Simulation summary

[r²SCAN+rVV10 shifted to the HSE06 gap] C15H14FNO2 (C2): 589 nm refractive index along an indicatrix axis inclined at 20° to a = 1.72, refractive index n along [010] at λ = 589 nm = 1.82, refractive index (589 nm, 46° from c) = 1.96
[r²SCAN+U+rVV10 shifted to the HSE06 gap] albertiniite (FeSO3·3H2O): 589 nm refractive index along an indicatrix axis inclined at 27° to a = 1.66, refractive index (589 nm, 42° from c) = 1.68, refractive index n along [010] at λ = 589 nm = 1.68